the NbTi5(010) surface in Amm2 (9.8 Å thick film) was studied in r2SCAN, where its average nearest-neighbor distance ⟨d_NN⟩ equals 2.702 angstrom, its distance between the top and bottom atomic planes of the slab equals 8.078 angstrom and its smallest interatomic separation equals 2.555 angstrom.

Ca2Cu4Ge3Pt in C222 was studied in r2SCAN+SOC, where its density of states within about 0.4 eV of the Fermi energy equals 0.375 states/eV per atom.